Simulation summary

Formula & Space group & Case & Theory & Surface formation energy [J/m^2] \\
\hline
Zr2ScSb (100) & P4_2/mmc, #131 & - & r²SCAN & 1.36 \\
Ga20La12O47Se (1-11) & P1, #1 & - & r²SCAN & 1.10 \\
Y2In3 & P4/mbm & (210) surface & r²SCAN & 0.99 \\
cadmium germanium nitride (110) & Pmc2_1, #26 & - & r²SCAN & 1.29 \\
MoRu3 & P-6m2 & (10-12) surface & LDA & 3.33 \\
Zn2PtTi (100) & Fm-3m, #225 & - & r²SCAN & 1.36 \\
zinc-blende SnGe (211) & - & - & r2SCAN+rVV10 & 1.02 \\
SnAlNb6 (110) & Pm-3, #200 & - & r²SCAN & 2.22 \\